PBE0@PBE run on B3PAsSb (P3m1, #156), (11-20)-oriented surface, 6.8 Å film finished: E_vac − E_VBM = 5.70 eV